SiO2(101) (α-cristobalite, 4.9 single silanols/nm²), band of the O-H stretch of OH bonded to Si (2 modes per cell) at the reacting site before the step O-H* + HfCp(NMe2)3 → O-Hf(C5H5)(NMe2)2* + HNMe2, lateral cell size 1.6 nm² by DFT (PBEsol) → bond length averaged over the stretching bonds 0.979 Å
alpha-alumina, Ba_Al by HSE06 hybrid DFT → d_NN(Ba–O) at q = +2 2.24 Å, distance of the Ba atom from the lattice site, charge +2 0.56 Å, d_NN(Ba–O) at q = +1 2.17 Å, distance of the Ba atom from the lattice site, charge +1 0.57 Å, d_NN(Ba–O) at q = 0 2.16 Å, distance of the Ba atom from the lattice site, charge 0 0.59 Å
amorphous TiO2 with 4.1 OH per nm², MoOF4 adsorbed, 1.46 nm² cell by transition-state theory on optB88-vdW//r2SCAN+rVV10 (remark: not checked against measurements; one patch of a glass that a learned potential made) → Arrhenius desorption activation energy of the intact molecule at 250 °C 1.18 eV, common logarithm of k_des in s⁻¹ for the molecularly adsorbed species leaving intact at 150 °C 4.1, common logarithm of k_des in s⁻¹ for the molecularly adsorbed species leaving intact at 250 °C 6.8, common logarithm of k_des in s⁻¹ for the molecularly adsorbed species leaving intact at 350 °C 8.6, common logarithm of k_des in s⁻¹ for the molecularly adsorbed species leaving intact at 450 °C 9.9
a-InGaZnO (In:Ga:Zn = 5:1:6), O atom (bonded to 2 In and 2 Zn; 3.74 Å from the defect) at an O vacancy holding two H (charge +2; as one H on metal and a hydroxyl; the missing O was bonded to 2 In and 1 Ga; nearest metals Ga at 1.7 Å, In at 2.1 Å, Zn at 3.2 Å, In at 3.3 Å and Zn at 3.4 Å) by HSE06 on r2SCAN geometries (remark: such values missed their lab check; a learned potential made the glass) → electric quadrupole coupling constant C_Q of the O-17 nucleus 1.79 MHz